Computed values

## NbSeTe in No. 186, in the unit cell of MoSeTe
vdW-DF-cx results
density of states within about 0.2 eV of the Fermi energy: 1.191 states/eV per atom

## Zr2Ti3N5 in C2/m, at 4.5 GPa
r²SCAN results
density of states within about 0.2 eV of the Fermi energy: 0.395 states/eV per atom

## Sc3BPb in Pm-3m, +3% shear strain between [110] and [001]
PW91 results
density of states within about 0.2 eV of the Fermi energy: 0.274 states/eV per atom

## tin germanide SnGe in No. 44, under biaxial strain of -0.5% in the (001) plane
PBE+rVV10L results
density of states within about 0.2 eV of the Fermi energy: 0.059 states/eV per atom

## intermetallic TiMg in No. 166
GGA-PBE results
remark: doubtful
density of states within about 0.2 eV of the Fermi energy: 0.841 states/eV per atom

## SnCd3Se2Te2 in P4mm, +1% biaxial strain in the (001) plane
r2SCAN+rVV10 results
density of states within about 0.2 eV of the Fermi energy: 0.171 states/eV per atom

## Co (cobalt metal) in No. 227
PW91 results
density of states within about 0.2 eV of the Fermi energy: 1.143 states/eV per atom
spin polarisation of the electronic states near the Fermi level: -73.51 %
maximum atom-resolved spin moment: 1.844 μB
experimental value: Co (phase not stated): ordered moment 1.71 μB (for Co, net of 3d and 4s parts, neutron diffraction)

## tungsten chromium silicide WCrSi4 in No. 65, (001) in-plane biaxial strain of +1.6%, no out-of-plane cell relaxation
BLYP results
density of states within about 0.2 eV of the Fermi energy: 0.099 states/eV per atom